DFT results

[r2SCAN] Ir (space group #225), pair of substitutional titanium (replacing iridium) and interstitial carbon atoms, 108-site cell, d_pair = 4.31 Å, 1 host neighbor in common, CN(C–Ir) = 6: shortest C-Ir distance = 2.03 Å